Formula & Symmetry & Case & Method & Remark & Result & measured \\
\hline
Zr8In4CN3 & P-3m1 & neutral N vacancy & r2SCAN & - & change of the net moment by a vacancy 0.00 μB & - \\
Rb2USi4O12 & P-1 & - & r2SCAN+rVV10 & - & formation energy -3.03 eV per atom & - \\
PtCr2O8 & C2/m & - & r2SCAN+rVV10 & - & bulk modulus 38 GPa & - \\
tetragonal Cr$_{2}$Ga & I4/mmm & - & r2SCAN & - & share of the equilibrium shape on {001} 10.7 % & - \\
monoclinic Y$_{2}$MoO$_{6}$ & - & - & HSE06 & - & calculated band gap 3.43 eV & - \\
melilite-type La$_{2}$Be$_{2}$GeO$_{7}$ & - & neutral vacant Be site & r2SCAN & - & change of the net moment by a vacancy 0.00 μB & - \\
monoclinic NaHf$_{3}$Te$_{6}$ & C2/m & - & r2SCAN+rVV10 & - & density 7.03 g/cm³; energy above competing phases -1 meV/atom; cohesive energy 4.62 eV/atom; states at Fermi level 0.34 per eV per atom & - \\
orthorhombic V$_{5}$Ir & Cmmm & - & r2SCAN & - & density 9.34 g/cm³; energy above competing phases 41 meV/atom; cohesive energy 5.41 eV/atom; states at Fermi level 0.68 per eV per atom & - \\
Pu11Ru4Sn9 & Cmmm & - & r2SCAN & - & volume 24.4 Å³ per atom & - \\
tetragonal Ti$_{5}$In$_{2}$Al & I4/mmm & - & r2SCAN+rVV10 & - & formation energy -0.28 eV per atom & - \\
orthorhombic K$_{2}$SnBi & Pbcm & - & r2SCAN & - & density 4.51 g/cm³; energy above competing phases -15 meV/atom; cohesive energy 2.26 eV/atom; states at Fermi level 0.18 per eV per atom & - \\
tetragonal Ti$_{5}$Zn$_{2}$Al & I4/mmm & - & r2SCAN & - & volume 16.1 Å³ per atom & - \\
trigonal Ni$_{31}$Si$_{12}$ & P321 & Li interstitial defect & r2SCAN & with one Ni atom pushed out of its site & voltage for one added Li atom -0.07 V; volume that one added Li atom takes up 11.9 Å³ & - \\
tetragonal Sr$_{2}$Pt$_{4}$Si$_{2}$As & I$\bar{4}$m2 & B interstitial defect & r2SCAN & - & binding energy of one added B atom -0.52 eV; volume that one added B atom takes up 19.4 Å³; change of the cell's net moment with one B atom added 0.00 μB & - \\
AcAlO3 & Pm-3m & face: (2 1 1), atoms: as cut & a search for surface states (r2SCAN) & - & calculated part of the gap that surface states fill 2.88 eV; calculated reach of filled surface states into the gap 1.11 eV; calculated reach of empty surface states into the gap 1.77 eV & - \\
orthorhombic Bi$_{2}$SiO$_{5}$ & Cmc2$_{1}$ & Ca substitutional on Bi & the study of a defect (r2SCAN, against HSE06's band edges) & - & defect's formation energy in mid-gap, under the growth that favours it 0.37 eV & - \\
triclinic Gd$_{3}$InMo$_{6}$O$_{24}$ & P1 & - & HSE06 & - & calculated band gap with spin-orbit coupling 4.52 eV & - \\
hexagonal Rh$_{3}$BSb & P6$_{3}$/mmc & (0001) surface & r2SCAN & - & surface energy 1.46 J/m² & - \\
orthorhombic La$_{2}$Ni$_{2}$Cd & Cmmm & - & r2SCAN & - & shear modulus 21 GPa; Young's modulus 57 GPa & - \\
BaTaO2N & P4/mmm & (201) surface, atoms: as cut & r2SCAN+rVV10 & - & semilocal ionisation energy 3.92 eV; semilocal electron affinity 3.22 eV & - \\
monoclinic Na$_{2}$Ti$_{3}$O$_{7}$ & P2$_{1}$/m & - & HSE06 & - & calculated least direct gap 4.84 eV & optical gap = 3.7 eV (pristine, undoped, UV-vis diffuse reflectance) \\
monoclinic Cd$_{3}$Te$_{2}$Se & Cc & - & the study of doping limits (r2SCAN+rVV10, against HSE06's band edges) & - & n-type doping limit below the conduction-band bottom -0.50 eV; p-type doping limit above the valence-band top -0.19 eV; lower doping limit -0.50 eV & - \\
Ge2SiSe6 & C2/c & (22-1) surface & r2SCAN+rVV10 & perhaps lowered by a distortion & surface energy 0.42 J/m² & - \\
orthorhombic BaNi$_{5}$B$_{2}$ & Immm & - & r2SCAN & - & net magnetic moment 0.00 μB per atom & - \\